Simulation summary

PBE predicts that AgCuS(010) surface in Cmcm, no. 63 (13.5 Å thick layer) (remark: doubtful: it includes the strain energy of another functional's geometry) has a surface energy of 0.33 J m-2.

PBE+D3 gives the (010) surface of GeSi2N4 in P21/m (7.4 Å film) (remark: doubtful: it includes the strain energy of another functional's geometry) a surface energy of 2.70 J m-2.

PET-MAD-S 1.6 (machine-learned potential) predicts that AlGa3N4(010) surface in Cm, no. 8 (4.8 Å thick layer) has a surface energy of 2.11 J m-2.

PBE gives CoAg(11-20) surface in P-6m2, no. 187 (5.4 Å thick layer) a surface energy of 1.06 J m-2.